{"formula": "Zr2AuZn6", "sg": "P-3m1", "xc": "DFT-r2SCAN", "average Zr Bader charge [e]": 1.40, "average Au Bader charge [e]": -1.19, "average Zn Bader charge [e]": -0.27}
{"formula": "BiZrHfP", "sg": "P6_3mc, no. 186", "xc": "DFT-r2SCAN", "average Hf Bader charge [e]": 1.60, "average Zr Bader charge [e]": 1.54, "average Bi Bader charge [e]": -1.17, "average P Bader charge [e]": -1.97}
{"formula": "Ga6HfSc", "sg": "P4/mmm, no. 123", "xc": "DFT-r2SCAN", "average Sc Bader charge [e]": 1.40, "average Hf Bader charge [e]": 1.31, "average Ga Bader charge [e]": -0.45}
{"formula": "C8H8O2S2", "sg": "P-1, no. 2", "xc": "r2SCAN+rVV10", "average C Bader charge [e]": 0.14, "average H Bader charge [e]": 0.10, "average O Bader charge [e]": -1.17, "average S Bader charge [e]": 0.24}
{"formula": "AlLiK2Cl6", "sg": "Fm-3m, no. 225", "xc": "DFT-r2SCAN", "average K Bader charge [e]": 0.89, "average Li Bader charge [e]": 0.92, "average Al Bader charge [e]": 2.48, "average Cl Bader charge [e]": -0.86}
{"formula": "ZnIr6Fe", "sg": "P4/mmm, no. 123", "xc": "DFT-r2SCAN", "average Fe Bader charge [e]": 0.93, "average Ir Bader charge [e]": -0.28, "average Zn Bader charge [e]": 0.74}
{"formula": "Pd2TiZr3", "sg": "Cmmm, no. 65", "xc": "DFT-r2SCAN", "average Zr Bader charge [e]": 1.09, "average Ti Bader charge [e]": 0.32, "average Pd Bader charge [e]": -1.79}
{"formula": "YbV4O8", "sg": "P21/c", "xc": "r2SCAN+U", "average Yb Bader charge [e]": 2.05, "average V Bader charge [e]": 2.02, "average O Bader charge [e]": -1.27}
{"formula": "Al3InHf12", "sg": "P4/mmm, no. 123", "xc": "DFT-r2SCAN", "average Hf Bader charge [e]": 0.34, "average In Bader charge [e]": -1.29, "average Al Bader charge [e]": -0.93}
{"formula": "Ti3Ta3N", "sg": "Fd-3m", "xc": "DFT-r2SCAN", "average Ti Bader charge [e]": 1.20, "average Ta Bader charge [e]": -0.59, "average N Bader charge [e]": -1.82}
{"formula": "SnPt6V", "sg": "P4/mmm, no. 123", "xc": "DFT-r2SCAN", "average V Bader charge [e]": 1.45, "average Pt Bader charge [e]": -0.44, "average Sn Bader charge [e]": 1.19}
{"formula": "Ga3InMg3", "sg": "C2/m, no. 12", "xc": "DFT-r2SCAN", "average Mg Bader charge [e]": 1.49, "average In Bader charge [e]": -0.77, "average Ga Bader charge [e]": -1.23}
{"formula": "PaGaNa2S5", "sg": "Cmc2_1, no. 36", "xc": "r2SCAN+rVV10", "average Na Bader charge [e]": 0.87, "average Ga Bader charge [e]": 1.26, "average Pa Bader charge [e]": 2.33, "average S Bader charge [e]": -1.07}
{"formula": "CoGe13Si17P", "sg": "Pm, no. 6", "xc": "DFT-r2SCAN", "average Co Bader charge [e]": -0.30, "average Ge Bader charge [e]": -0.18, "average Si Bader charge [e]": 0.21, "average P Bader charge [e]": -0.87}
{"formula": "Ba3Ag2P4", "sg": "C2/m", "xc": "r2SCAN+rVV10", "average Ba Bader charge [e]": 1.27, "average Ag Bader charge [e]": -0.18, "average P Bader charge [e]": -0.86}
{"formula": "NaNiIO6", "sg": "P312", "xc": "DFT-r2SCAN", "average Na Bader charge [e]": 0.91, "average Ni Bader charge [e]": 1.57, "average I Bader charge [e]": 3.59, "average O Bader charge [e]": -1.01}
{"formula": "Be13Tb", "sg": "Fm-3c, no. 226", "xc": "DFT-r2SCAN", "average Tb Bader charge [e]": 1.47, "average Be Bader charge [e]": -0.11}
{"formula": "Am3CuGeS7", "sg": "P6_3, no. 173", "xc": "DFT-r2SCAN", "average Cu Bader charge [e]": 0.44, "average Am Bader charge [e]": 1.76, "average Ge Bader charge [e]": 1.43, "average S Bader charge [e]": -1.02}
{"formula": "Co2NiMgO6", "sg": "P-1, no. 2", "xc": "r2SCAN+U", "average Mg Bader charge [e]": 1.76, "average Ni Bader charge [e]": 1.34, "average Co Bader charge [e]": 1.65, "average O Bader charge [e]": -1.07}
{"formula": "YbRhAl", "sg": "Pnma", "xc": "DFT-r2SCAN", "average Yb Bader charge [e]": 1.33, "average Rh Bader charge [e]": -2.64, "average Al Bader charge [e]": 1.31}
{"formula": "Ca3LaAl8", "sg": "R3m", "xc": "DFT-r2SCAN", "average Ca Bader charge [e]": 1.27, "average La Bader charge [e]": 1.09, "average Al Bader charge [e]": -0.61}
{"formula": "Bi2Sn", "sg": "C2/m, no. 12", "xc": "r2SCAN+rVV10", "average Sn Bader charge [e]": 0.11, "average Bi Bader charge [e]": -0.06}
{"formula": "C13H9BrO", "sg": "P-1, no. 2", "xc": "r2SCAN+rVV10", "average C Bader charge [e]": 0.04, "average H Bader charge [e]": 0.08, "average O Bader charge [e]": -1.18, "average Br Bader charge [e]": -0.09}
{"formula": "AgYbRaSe3", "sg": "Cmcm, no. 63", "xc": "r2SCAN+rVV10", "average Ag Bader charge [e]": 0.15, "average Ra Bader charge [e]": 1.49, "average Yb Bader charge [e]": 1.74, "average Se Bader charge [e]": -1.13}
{"formula": "ThRhAl", "sg": "P-62m", "xc": "DFT-r2SCAN", "average Th Bader charge [e]": 1.53, "average Rh Bader charge [e]": -2.38, "average Al Bader charge [e]": 0.84}
{"formula": "HgRbCsF6", "sg": "P3m1, no. 156", "xc": "DFT-r2SCAN", "average Cs Bader charge [e]": 0.95, "average Rb Bader charge [e]": 0.93, "average Hg Bader charge [e]": 1.78, "average F Bader charge [e]": -0.61}
{"formula": "Al4InNi5", "sg": "P4/mmm, no. 123", "xc": "DFT-r2SCAN", "average Ni Bader charge [e]": -1.56, "average In Bader charge [e]": 0.32, "average Al Bader charge [e]": 1.87}
{"formula": "CrMo5V4", "sg": "P4/mmm, no. 123", "xc": "DFT-r2SCAN", "average V Bader charge [e]": 0.65, "average Mo Bader charge [e]": -0.55, "average Cr Bader charge [e]": 0.15}
{"formula": "ZnPt3Co2", "sg": "P4/mmm, no. 123", "xc": "DFT-r2SCAN", "average Co Bader charge [e]": 0.61, "average Pt Bader charge [e]": -0.61, "average Zn Bader charge [e]": 0.62}
{"formula": "KRbTeO3", "sg": "P-3, no. 147", "xc": "DFT-r2SCAN", "average Rb Bader charge [e]": 0.86, "average K Bader charge [e]": 0.86, "average Te Bader charge [e]": 2.12, "average O Bader charge [e]": -1.28}
{"formula": "Al2HfSc9", "sg": "P4/mmm, no. 123", "xc": "DFT-r2SCAN", "average Sc Bader charge [e]": 0.84, "average Hf Bader charge [e]": -2.67, "average Al Bader charge [e]": -2.31}
{"formula": "PdCuSrF6", "sg": "C2, no. 5", "xc": "r2SCAN+U", "average Sr Bader charge [e]": 1.75, "average Cu Bader charge [e]": 1.46, "average Pd Bader charge [e]": 1.30, "average F Bader charge [e]": -0.75}